DFT (r2SCAN) gives a (0001)-oriented surface of La4HfIr3O14 (space group R-3m) a surface energy of 1.18 J/m².

DFT (PBEsol) predicts that CePt3 (space group Pm-3m) has a computed band gap of 0.00 eV.

DFT (r2SCAN) gives Ta3Re2Au2 (space group I4/mmm) a net moment of 0.00 μB per atom.

r2SCAN+U+rVV10 predicts that Co4Cr5O19 (space group P-1) has a density of 2.44 g/cm³ and an energy above competing phases of 138 meV/atom.

DFT (r2SCAN) gives a (113)-oriented surface of Nb4Al (space group Fmmm) a surface energy of 2.28 J/m².

In the lab, CdSiAs2 (I-42d) shows a formation enthalpy of -74.5 kJ/mol. DFT (r2SCAN) gives chalcopyrite cadmium silicon diarsenide (space group I-42d) an energy of formation of -0.20 eV per atom.

hybrid DFT (HSE06) gives SrAl2C2 (space group Amm2) a computed least direct gap of 2.00 eV and a computed band gap with spin-orbit coupling of 2.00 eV.

DFT (r2SCAN) predicts that NiPtSi (space group P4/nmm) has a net moment of 0.00 μB per atom.